Simulation summary

ZnBeS2 in R3m, P on S's site
functional: the study of a defect (r2SCAN, against HSE06's band edges, with one trapped carrier's self-interaction removed)
defect formation energy for a midgap Fermi level, minimized over the allowed atomic chemical potentials: 0.69 eV
E_form (lowest-energy defect site, midgap EF, growth conditions favouring the defect): 0.43 eV

2H delafossite AlAuO2
functional: HSE06 hybrid DFT
computed band-gap energy: 1.79 eV

barium magnesium silicide (BaMg4Si3) in P4/mmm, #123
functional: r2SCAN+rVV10
particle elongation (Gibbs–Wulff construction): 1
Wulff shape flatness: 1.144
fractional area of the dominant set of symmetry-equivalent faces on the Wulff polyhedron: 42 %
surface energy weighted by Wulff facet area fractions: 0.93 J/m2
E_form (5 nm NP): -0.179 eV atom⁻¹
sphericity Ψ of the equilibrium particle shape: 0.93

Bi3Y12SbO28 in C2/m, #12, (30-1) surface plane
functional: r2SCAN meta-GGA
remark: perhaps lowered by a distortion
surface energy per unit area: 1.07 J/m2

V2Al3 in P4/m
functional: r2SCAN meta-GGA
enthalpy of formation: -0.26 eV atom⁻¹

magnesium scandium aluminum oxide (MgScAlO4) in C2/m, #12
functional: HSE06 hybrid DFT
computed direct band gap: 6.09 eV

Ti4Zn2O in C2/m
functional: r2SCAN meta-GGA
maximum local magnetic moment: 0.41 μB
volume magnetization μ0M: 0.00 T
unsigned degree of spin polarisation at EF: 0.00 %
E(lowest non-FM order) − E(FM): -11 meV per magnetic atom

strontium manganese titanium oxide (Sr2MnTiO5) in Ima2, #46
functional: r2SCAN+U
magnetic moment per atom: 0.00 μ_B/atom

hafnium telluride (Hf3Te2) in I4/mmm, #139, (001) surface plane
functional: rev-vdW-DF2
workfunction: 4.24 eV

mercury zinc oxide (HgZn3O4) in Pmn2_1, #31, ion: O, by: vacancy, directions: 3
functional: a learned potential (on structures that it relaxed and DFT didn't)
MLIP migration energy for three-dimensional vacancy-mediated O diffusion: 1.08 eV

half-Heusler RuZrSb
functional: DFT (PBEsol)
enthalpy of formation: -0.57 eV atom⁻¹

Sc5As4Te in Immm, #71
functional: DFT-LDA
bulk elastic modulus: 94 GPa

Ti2CrB6 in P6/mmm
functional: r2SCAN meta-GGA
maximum local magnetic moment: 2.00 μB
volume magnetization μ0M: 0.32 T
unsigned degree of spin polarisation at EF: 33 %
E(lowest non-FM order) − E(FM): 89 meV per magnetic atom

lanthanum bismuth oxide (La3BiO6) in Ibca, #73
functional: r2SCAN meta-GGA
shear modulus: 34 GPa
Young's modulus (Y): 94 GPa

zirconium titanium tin oxide (Zr2TiSnO8) in P2, #3, (001) surface plane
functional: r2SCAN meta-GGA
NH3 adsorption energy at a metal or metalloid cation site: -1.55 eV

lithium nickel iron oxide (Li4Ni2Fe5O12) in P2_1, #4
functional: r2SCAN+U
magnetic moment per atom: 0.35 μ_B/atom